Computed values

Crystal; Symmetry; Theory; Result
YbCu3Fe4O12; Im-3; r²SCAN+U; site-projected magnetic moment of Yb 0.84 μ_B
LaInPo2; Amm2; r²SCAN+rVV10; energy separation between the two highest valence bands 1.07 eV
Ca2ZnMoO6; P21/c; DFT (r2SCAN); "single-crystal elastic constant C44 94.8 GPa; single-crystal elastic constant C55 77.0 GPa; single-crystal elastic constant C66 51.3 GPa; single-crystal elastic constant C15 5.1 GPa; single-crystal elastic constant C25 -1.4 GPa; single-crystal elastic constant C35 5.5 GPa"
thiospinel CuIr2S4; Fd-3m; DFT (r2SCAN); "mean Bader charge on copper atoms 0.58 e; mean Bader charge on iridium atoms 0.63 e; mean Bader charge on sulfur atoms -0.46 e"
In2GaBi; P21/m; r²SCAN+rVV10; "L* value 93; a* value 0.00; CIE b* 0.00; chroma C* 0.00"
HoNiB4; I4/mmm; DFT (r2SCAN); "⟨V_Bader⟩(Ho) 13.8 Å³; ⟨V_Bader⟩(Ni) 11.2 Å³; ⟨V_Bader⟩(B) 8.6 Å³"
C12H17BrO2; P-1; r²SCAN+rVV10; ΔH_f -0.21 eV per atom
W6Mo5Mn; P-1; DFT (r2SCAN); atomic volume 15.6 Å3/atom
huntite-type CeFe3(BO3)4; -; r²SCAN+U; total magnetic moment per atom 0.00 μ_B/atom
Nb8C2N; C2/m; DFT (r2SCAN); "mean Bader charge on niobium atoms 0.71 e; mean Bader charge on carbon atoms -1.95 e; mean Bader charge on nitrogen atoms -1.80 e"
LiTl2AgTe2; Ibam; r²SCAN+rVV10; ΔH_f -0.48 eV per atom
RbTlCu2Cl4; I222; r²SCAN+rVV10; atomic volume 26.5 Å3/atom
ZnGa2Al4; R-3m; DFT (r2SCAN); maximum ρλ over the transport axes 7.48 ×10⁻¹⁶ Ω m²
NH4CdPO4·H2O; Pnma; r²SCAN+rVV10; "b-axis hole mass m_h,b 1.4 mₑ; hole effective mass along the c axis 7.5 mₑ"
Y2ScAlO6; P21/c; DFT (r2SCAN); "hole effective mass at 11° from the normal to the ab plane 0.92 mₑ; b-axis hole mass m_h,b 3.4 mₑ; effective hole mass along a direction 11° from the a axis 4.4 mₑ"
PuGa2; P6/mmm; DFT (r2SCAN); "Ga 4p electron count per atom (filled states) 2.1; occupied Ga 4p band centre relative to E_F -2.52 eV"
Ba4CmIr3O12; C2/m; DFT (r2SCAN); ΔH_f -2.18 eV per atom
C18H18Br2N2; P21/c; r²SCAN+rVV10; energy separation between the two highest valence bands 0.00 eV
Rb2U2TiS6; C2/m; r²SCAN+rVV10; calculated E_gap 0.00 eV
CrNi5Zn4; P4/mmm; DFT (r2SCAN); inverse volume compressibility 166 GPa
C13H14N6O3; P-1; r²SCAN+rVV10; "mean Bader charge on carbon atoms 0.28 e; mean Bader charge on hydrogen atoms 0.05 e; mean Bader charge on oxygen atoms -1.18 e; mean Bader charge on nitrogen atoms -0.13 e"
ScRuCuAl; Pmmm; DFT (r2SCAN); "unscreened intraband plasma energy 5.59 eV; lowest unscreened intraband plasma energy over electric-field directions 4.69 eV; energy of the lowest-lying plasmon 16.60 eV; solar energy absorption of an opaque layer 44 %; T_lum (film thickness 10 nm) 29 %; spectral width of the hyperbolic regime 0.00 eV"
Na4BaP2; R-3m; r²SCAN+rVV10; energy separation between the two highest valence bands 0.00 eV
NaRuO3; R-3; DFT (r2SCAN); "Na-site V_zz 0.075 ×10²¹ V/m²; EFG asymmetry parameter η at the Na site 0.00; magnitude of C_Q(Na) 0.188 MHz; highest zero-field quadrupole resonance frequency of the Na nuclei 0.094 MHz; Ru-site V_zz 5.33 ×10²¹ V/m²; EFG asymmetry parameter η at the Ru site 0.00"